{"compound": "AlGaInP3", "space_group": "P3m1", "system": "Zn at the Al position (site 1 of 2), 1 out of 6", "method": "SevenNet-l3i5 (machine-learned potential)", "ΔE_sub [eV]": 0.86}